crystal, symmetry, case, theory, result
orthorhombic Sr2CdF6, Cmce, -, GGA-PBEsol, E_f -3.33 eV/atom
rhombohedral V2Ru3Ir3, R-3m, -, r2SCAN+SOC, mean atomic volume 13.6 Å³/atom
trigonal SiBi4Te7, P-3m1, (0001) plane strained biaxially by +0.75%, rev-vdW-DF2, ΔE vs. the undeformed cell 0.727 meV atom⁻¹; average in-plane stress (σ_xx + σ_yy)/2 (tensile > 0) 0.471 GPa
rhombohedral Ga7P5Sb2, R3m, -, GGA-PBEsol, lattice parameter along the a axis 3.980 angstrom; unit-cell edge length c 68.44 angstrom; crystal density 4.704 g/cm³; average distance from each atom to its closest neighbor 2.387 angstrom; d_min(P–first shell) 2.337 angstrom; maximum distance from P to its first-shell neighbors 2.410 angstrom